1. Ge at the Σ3 (112)[1-10] symmetric tilt grain boundary in fcc Ir, one solute atom per 0.72 nm²: r2SCAN (remark: this method missed its lab check) segregation energy at the most stable site, relative to a substitutional site in bulk Ir (negative = favorable segregation) -0.58 eV
2. Ru segregant at the N-terminated Ir(111)/TiN(111) coincidence interface, substituting for Ir 3.1 Å from the interface plane, one solute atom per 1.02 nm², matched at 16:13 surface cells, rotated by 13.9°, TiN strained by 0.8% and 0.8%: r2SCAN (remark: not checked against measurements; an idealized interface, with no sites tried inside the TiN) segregation energy relative to a substitutional site in bulk Ir (negative = favorable segregation) 0.01 eV